DFT results

Calculations on Mo3Sb7 (Im-3m) (at 1 GPa) with PBE (remark: doubtful) yield a density of states within about 0.4 eV of the Fermi level of 0.721 states/eV per atom.
Calculations on orthorhombic CrO$_{6}$Se (Pmma) with r2SCAN (remark: doubtful) yield a density of states within about 0.4 eV of the Fermi level of 0.318 states/eV per atom.